First-principles data

As measured, BaMoO4 (I41/a) has a density of 4.975 g/cm³ (298 K). Within DFT (r2SCAN), scheelite-type barium molybdate(VI) (I4₁/a, no. 88) is found to have a crystal density of 4.91 g/cm^3, an energy above the lowest-energy combination of other phases of -116 meV/atom and an energy of cohesion of 5.93 eV atom⁻¹.

tetragonal Bi₂OS₂ (P4/nmm, no. 129) was studied in optB86b-vdW, where its crystal density equals 7.55 g/cm^3 and its energy above the lowest-energy combination of other phases equals -5 meV/atom.